DFT results

Formula & Symmetry & System & Functional & Remark & Result \\
\hline
Pb$_3$GeO & Imma, #74 & - & DFT-LDA & doubtful & density of states within about 0.2 eV of the Fermi level 0.259 states/eV per atom \\
RuTiWV & F$\bar{4}$3m, #216 & - & r2SCAN meta-GGA & - & formation energy -0.1 eV/atom \\
Zn$_3$MgHg$_2$S$_6$ & Cm, #8 & sheared by +6.75% between the [001] and [010] axes & PET-OMat-S (machine-learned potential) & without LO-TO splitting & highest zone-center phonon frequency 343 cm-1 \\
iron monoboride & P$\bar{6}$m2, #187 & (11$\bar{2}$0) plane strained biaxially by +2.25%, remaining dimensions unchanged & r2SCAN meta-GGA & without LO-TO splitting & highest zone-center phonon frequency 577 cm-1 \\